First-principles data

| Crystal | Space group | Case | Method | Remark | Result |
|---|---|---|---|---|---|
| Nb2CoAl4 | Cm | spins alternating (001) planes | HSE06 | doubtful: it includes the strain energy of another functional's geometry | energy relative to the ferromagnetic start -1.48 meV per Co atom |
| CsLiZnTe2 | I-4m2, No. 119 | - | PBEsol | - | bulk modulus 23 GPa |
| ordered Cs0.5Rb0.5LaO2 | P-6m2, No. 187 | under uniaxial strain of -3% in the [1-100] direction, other dimensions fixed | PBEsol | - | median energy of the optical transitions 8.466 eV; energy relative to the unstrained cell 9.228 meV/atom; uniaxial stress, positive in tension -4.853 GPa |
| C14H14Cl2HgN2O | P-1, No. 2 | P = 3 GPa | HSE06+D3 | - | theoretical smallest direct gap 2.985 eV; hole mass (harmonic mean over directions) 3.406 m_e |
| YNbS4 | C2/c | - | MACE-MPA-0 (machine-learned potential) | - | formation energy -1.26 eV per atom |
| NpSO5 | - | two-dimensional crystal | PBEsol+U+D3(BJ) | - | ionization potential 7.51 eV |
| GaBr2I | C2/m, No. 12 | - | rev-vdW-DF2 | - | mean electron effective mass 1.06 electron masses |
| MgAlInHfO6 | R3, No. 146 | - | DD-r2SCANH | - | theoretical smallest direct gap 6.559 eV |
| ordered W0.25Mo0.75Se2 | P-6m2, No. 187 | -1% equibiaxial strain in (0001) | GW (G0W0@r2SCAN) | - | theoretical smallest direct gap 2.056 eV |
| Ag2CoNiAl4 | P4mm, No. 99 | - | LAK | - | net magnetic moment 0.10 μB per atom |
| LiHfIrGe | F-43m, No. 216 | - | LDA | - | lowest optical phonon at the zone centre (negative if imaginary) 171.1 cm⁻¹ |
| MoMnFeZn | F-43m, No. 216 | - | r2SCAN+SOC | doubtful | density of states within about 0.2 eV of the Fermi level 0.464 states/eV per atom; largest spin moment on one atom 3.158 μB; largest orbital moment on one atom, in size 0.051 μB |
| Ta7V | Pmmm, No. 47 | +1.6% equibiaxial strain in (100) | mBEEF | - | density of states within about 0.2 eV of the Fermi level 1.430 states/eV per atom |
| Ta3Ir4Ti | P4/mmm, No. 123 | - | SOGGA | - | density of states within about 0.2 eV of the Fermi level 0.715 states/eV per atom |
| Ba2WO5 | Pnma, No. 62 | +1.5% equibiaxial strain in (001) | PBEsol | - | volume 15.3 Å³ per atom |
| Ca4SbBr5 | C2/m, No. 12 | uniaxial strain ∥ [010]: +1.5% | PBEsol+D3(BJ) | - | theoretical band gap 1.63 eV |